{"compound": "(110) orthorhombic ordered Zr₀.₅Ti₀.₅O₂ surface", "space_group": "Pmc2₁, no. 26", "system": "film 10.8 angstroms in thickness", "method": "rigid-ion Morse (force field)", "surface energy σ [J m-2]": 0.83}
{"compound": "AgInSe2", "space_group": "P4/nmm", "system": "(100) surface, 3.9 Å film", "method": "PBEsol+D3(BJ)", "remark": "doubtful: it includes the strain energy of another functional's geometry", "surface energy σ [J m-2]": 0.57}
{"compound": "(112̄0) trigonal ordered Sc₀.₅In₀.₅N surface", "space_group": "P3m1, no. 156", "system": "film 3.5 angstroms in thickness", "method": "PET-OMat-S+D3(BJ) (machine-learned potential)", "surface energy σ [J m-2]": 1.59}
{"compound": "(010) monoclinic AgAuNi₂ surface", "space_group": "C2/m, no. 12", "system": "film 5.5 angstroms in thickness", "method": "PET-OMat-S (machine-learned potential)", "surface energy σ [J m-2]": 1.24}
{"compound": "(112̄0) rhombohedral RbAsF₆ surface", "space_group": "R3̄, no. 148", "system": "film 11.4 angstroms in thickness", "method": "PBEsol+D3(BJ)", "remark": "doubtful: it includes the strain energy of another functional's geometry", "surface energy σ [J m-2]": 0.19}
{"compound": "ferroselite (FeSe₂)", "system": "(100) surface, film 9.4 angstroms in thickness", "method": "PBE", "remark": "doubtful: it includes the strain energy of another functional's geometry", "surface energy σ [J m-2]": 1.73}
{"compound": "(101̄0) hexagonal ZnNiLa surface", "space_group": "P6̄2m, no. 189", "system": "film 12.6 angstroms in thickness", "method": "PBE", "surface energy σ [J m-2]": 1.13}
{"compound": "MnS", "space_group": "Fm-3m", "system": "(110) surface, 10.1 Å film", "method": "PBE", "remark": "doubtful: it includes the strain energy of another functional's geometry", "surface energy σ [J m-2]": 0.67}
{"compound": "(100) orthorhombic GaIn₂N₃ surface", "space_group": "Cmc2₁, no. 36", "system": "film 5.2 angstroms in thickness", "method": "PBEsol", "remark": "doubtful: it includes the strain energy of another functional's geometry", "surface energy σ [J m-2]": 1.62}
{"compound": "(112̄0) wurtzite CuCl surface", "system": "film 9.3 angstroms in thickness", "method": "PBE+D3(BJ)", "remark": "doubtful: it includes the strain energy of another functional's geometry", "surface energy σ [J m-2]": 0.20}
{"compound": "(112̄0) rhombohedral SnCdPSb surface", "space_group": "R3m, no. 160", "system": "film 6.6 angstroms in thickness", "method": "PBE+D3", "remark": "doubtful: it includes the strain energy of another functional's geometry", "surface energy σ [J m-2]": 0.63}
{"compound": "GaAlAs2", "space_group": "P3m1", "system": "(11-20) surface, 6.0 Å film", "method": "PET-OMat-S+D3(BJ) (machine-learned potential)", "surface energy σ [J m-2]": 0.84}